{"compound": "ZrTiNbN3", "space_group": "Imm2", "system": "(010) surface, 4.4 Å film", "method": "DFT (PBE)", "γ_surf [J m⁻²]": 1.2}